Simulation summary

Si (elemental silicon), Pt(Si)-Hᵢ associate, charge 0, spin 1/2, about Cs symmetry, nucleus: Si with 4 Si at 2.35 to 2.36 Å, 5.94 Å from the atom with the most spin, mean of 2 alike by r2SCAN on HSE06 geometries => net spin on the atom (in its Voronoi cell) 0.033 electrons